Formula & Space group & Functional & Volume per atom [Å3/atom] \\
\hline
Li$_{2}$Ge$_{2}$O$_{5}$ & Ccc2 & GGA-PBE & 13.2 \\